formula  symmetry  case  functional  result
PtNi5  No. 187  +0.75% biaxial strain in the (0001) plane  GGA-PBEsol  lowest zone-centre optic mode frequency (negative when imaginary) 55.26 cm^-1
beta-TaNO  -  +1.6% biaxial strain in the (010) plane  r²SCAN  lowest zone-centre optic mode frequency (negative when imaginary) 125.7 cm^-1; ε∞ (isotropic average) 7.867; n_avg (long-wavelength limit, mean over directions) 2.805
Ag2TeCl6  No. 148  -  HSE06+D3(BJ)  lowest zone-centre optic mode frequency (negative when imaginary) 17.38 cm^-1
ScAlN2  No. 166  at 16 GPa  GGA-PBEsol  lowest zone-centre optic mode frequency (negative when imaginary) 251.5 cm^-1; ε∞ (isotropic average) 8.047; n_avg (long-wavelength limit, mean over directions) 2.837; Δn (ne − no) -0.021
Sr2Ge4Sb3As  Cm  -  r²SCAN  lowest zone-centre optic mode frequency (negative when imaginary) 41.31 cm^-1
Zn2GeO4  No. 65  -  r²SCAN  lowest zone-centre optic mode frequency (negative when imaginary) 81.31 cm^-1
InAlN2  R3m  +1.6% biaxial strain in the (10-10) plane  r²SCAN  lowest zone-centre optic mode frequency (negative when imaginary) 142.8 cm^-1; isotropic average of the lattice thermal conductivity tensor at 300 K 73.23 W/mK; κ_lat ⊥ c at 300 K 80.72 W/mK; lattice contribution to the c-axis thermal conductivity at 300 K 58.25 W/mK; mean κ_lat of the monoisotopic crystal at T = 300 K 73.93 W/mK
W2SiP  No. 99  -  LDA  lowest zone-centre optic mode frequency (negative when imaginary) 156.5 cm^-1